Simulation summary

r2SCAN meta-GGA predicts that Ni substituting for Al at the Σ5 (210)[001] symmetric tilt grain boundary in L1_2-Al3Sc (one Al atom replaced by solute per 1.12 nm² of GB, 1.3 Å from the boundary plane) (remark: not checked against measurements) has an energy change on moving the solute from a substitutional site in bulk Al3Sc to the segregation site of -0.66 eV.
ωB97M-V//ωB97X-D3(BJ) predicts that the dissociation of gas-phase Si2F6⁺ into SiF3SiF2⁺ and F (parent molecule: hexafluorodisilane) (remark: not checked against measurements) has a reaction energy for dissociation at 0 K of 3.37 eV.
HSE06//r²SCAN+rVV10 gives originally bare NiO(100) in which 0.7 O per nm² were replaced by 2 Cl apiece (surface area of 1.38 nm² per cell) a slab VBM vs. vacuum of -6.25 eV and an absolute conduction band edge energy of the slab (vacuum scale) of -2.85 eV.
ωB97M(2)//PBE0-D3(BJ) predicts that the gas-phase reaction B(tBu)Cl2 → BHCl2 + Me2C=CH2 (remark: the same calculation in ωB97M-V missed its lab check) has a Δ‡H at 298 K (one step) of 173.7 kJ/mol.